{"formula": "HfNb₂N", "sg": "P4/nmm, No. 129", "case": "(100) surface, 9.7 Å film", "xc": "PET-OMat-S (machine-learned potential)", "surface energy [J/m2]": 2.08}
{"formula": "AgSnBi", "sg": "R3̄m, No. 166", "case": "point defect Ag_Sn×, 24-atom cell", "xc": "vdW-DF-cx", "density of states within about 0.4 eV of the Fermi energy [states/eV per atom]": 0.251}